Simulation summary

TaNi3 in P63/mmc
functional: HSEsol
electronic density of states near the Fermi level (within about 0.4 eV): 0.303 states/eV per atom

orthorhombic ZrTaAlC in #44
functional: LDA
electronic density of states near the Fermi level (within about 0.4 eV): 0.334 states/eV per atom

trigonal Hf8C3As2N3 in #164, oxygen replacing nitrogen (O_N) (site 1 of 2), with 11.1% oxygen
functional: r2SCAN
electronic density of states near the Fermi level (within about 0.4 eV): 0.211 states/eV per atom

trigonal Sr2LaFe3O9 in #164, neutral iron vacancy (V_Fe) (site 1 of 2), supercell size: 45 atoms
functional: r²SCAN+rVV10
electronic density of states near the Fermi level (within about 0.4 eV): 0.148 states/eV per atom
degree of spin polarisation around EF: 1.95 %
total spin moment per cell: 30.63 Bohr magnetons
highest spin magnetic moment among all atomic sites: 3.372 Bohr magnetons

Ti3AgCu4 in Pmm2
functional: rev-vdW-DF2
electronic density of states near the Fermi level (within about 0.4 eV): 0.819 states/eV per atom

MgCd5Y8Ag2 in I4/mmm
functional: PBEsol
electronic density of states near the Fermi level (within about 0.4 eV): 0.940 states/eV per atom
excess enthalpy over a mechanical mixture of P4/mmm Mg3Y4Ag and P4/mmm Cd3Y4Ag: -1.392 meV per atom

trigonal Nb6FeSn2 in #157
functional: HSE06
electronic density of states near the Fermi level (within about 0.4 eV): 0.511 states/eV per atom

cubic Laves phase LaAl2 in Fd-3m, Pb substituting for Al, 1 in 32
functional: rev-vdW-DF2
electronic density of states near the Fermi level (within about 0.4 eV): 0.584 states/eV per atom

tetragonal Ba2ZnAl7 in #115, neutral barium vacancy (V_Ba), supercell size: 40 atoms
functional: optPBE-vdW
electronic density of states near the Fermi level (within about 0.4 eV): 0.362 states/eV per atom

tetragonal AgRh5Se8 in #119, neutral rhodium vacancy (V_Rh) (4-fold site), supercell size: 28 atoms
functional: HISS
electronic density of states near the Fermi level (within about 0.4 eV): 0.344 states/eV per atom

orthorhombic Y4BS3 in #65
functional: r²SCAN+SOC
electronic density of states near the Fermi level (within about 0.4 eV): 0.265 states/eV per atom

rhombohedral Rh2ZnSn4 in #166
functional: TM
electronic density of states near the Fermi level (within about 0.4 eV): 0.436 states/eV per atom

tetragonal MgZr4Cu in #123, neutral copper vacancy (V_Cu), supercell size: 24 atoms
functional: PBEsol
electronic density of states near the Fermi level (within about 0.4 eV): 0.836 states/eV per atom

HfTaSe3Te in P3m1
functional: rVV10
electronic density of states near the Fermi level (within about 0.4 eV): 0.391 states/eV per atom

monoclinic ZrTiTe4 in #10, ruthenium replacing titanium (Ru_Ti), 1 out of 4
functional: rVV10
electronic density of states near the Fermi level (within about 0.4 eV): 0.453 states/eV per atom

monoclinic CaCu12 in #12, neutral copper vacancy (V_Cu) (site 2 of 3), supercell size: 26 atoms
functional: r2SCAN
electronic density of states near the Fermi level (within about 0.4 eV): 0.296 states/eV per atom

hexagonal Sc6NiGa2 in #189
functional: HSE06
electronic density of states near the Fermi level (within about 0.4 eV): 0.596 states/eV per atom
degree of spin polarisation around EF: 34.77 %
highest spin magnetic moment among all atomic sites: 0.351 Bohr magnetons

trigonal Hf3TaAl2C2 in #156, neutral hafnium vacancy (V_Hf) (site 1 of 3), supercell size: 32 atoms
functional: optB86b-vdW
electronic density of states near the Fermi level (within about 0.4 eV): 0.378 states/eV per atom

orthorhombic Co2Si, palladium replacing cobalt (Pd_Co) (site 2 of 2), 1 out of 16
functional: HSEsol
electronic density of states near the Fermi level (within about 0.4 eV): 0.283 states/eV per atom
degree of spin polarisation around EF: -17.95 %
total spin moment per cell: 14.02 Bohr magnetons
highest spin magnetic moment among all atomic sites: 1.558 Bohr magnetons

MoNi2Si2 in P4/mbm, Zn substituting for Si, 1 in 12
functional: r²SCAN+SOC
electronic density of states near the Fermi level (within about 0.4 eV): 0.430 states/eV per atom

Hf2ZrRhAu2Al3 in Amm2, neutral H interstitial, 36-atom cell
functional: HSE06
electronic density of states near the Fermi level (within about 0.4 eV): 0.352 states/eV per atom

rhombohedral Li8NbO6 in #148, sulfur replacing oxygen (S_O), with 16.7% sulfur
functional: PBEsol
remark: doubtful: a missing or small moment may come from starting with too little spin, or none
electronic density of states near the Fermi level (within about 0.4 eV): 0.370 states/eV per atom

rhombohedral Fe5Al2 in #166, neutral aluminum vacancy (V_Al), supercell size: 28 atoms
functional: PBEsol
electronic density of states near the Fermi level (within about 0.4 eV): 0.768 states/eV per atom
degree of spin polarisation around EF: -17.06 %
total spin moment per cell: 41.83 Bohr magnetons
highest spin magnetic moment among all atomic sites: 2.475 Bohr magnetons

Pt3ZrTeSe7 in P3m1, Br substituting for Se (site 7 of 7), 1 in 21
functional: optB88-vdW
electronic density of states near the Fermi level (within about 0.4 eV): 0.303 states/eV per atom

tetragonal Zr4PtSi in #124, neutral antisite platinum on the zirconium sublattice (Pt_Zr), supercell size: 24 atoms
functional: HSE06
electronic density of states near the Fermi level (within about 0.4 eV): 0.664 states/eV per atom

hexagonal HfTa2Nb3N6 in #187, neutral antisite hafnium on the tantalum sublattice (Hf_Ta), supercell size: 48 atoms
functional: AM05
electronic density of states near the Fermi level (within about 0.4 eV): 0.244 states/eV per atom

La2Pt4Al3Sn in P-4m2
functional: LAK
electronic density of states near the Fermi level (within about 0.4 eV): 0.519 states/eV per atom

orthorhombic Ti2TaNbC4 in #47, boron replacing carbon (B_C) (next to 2 Ta and 4 Ti), 1 out of 16
functional: r2SCAN
electronic density of states near the Fermi level (within about 0.4 eV): 0.271 states/eV per atom

trigonal TaW2CN2 in #156, neutral tungsten vacancy (V_W) (next to 6 N), supercell size: 24 atoms
functional: WC
electronic density of states near the Fermi level (within about 0.4 eV): 0.280 states/eV per atom

monoclinic Co6Hf2ZrSi6 in #12
functional: r²SCAN+rVV10
electronic density of states near the Fermi level (within about 0.4 eV): 0.475 states/eV per atom

La2Cu3AuAs4 in P-4m2, neutral As-on-Cu antisite (4-fold site), 40-atom cell
functional: r2SCAN
electronic density of states near the Fermi level (within about 0.4 eV): 0.308 states/eV per atom

monoclinic CoZnO2 in #7
functional: r2SCAN
electronic density of states near the Fermi level (within about 0.4 eV): 0.229 states/eV per atom
highest spin magnetic moment among all atomic sites: 2.329 Bohr magnetons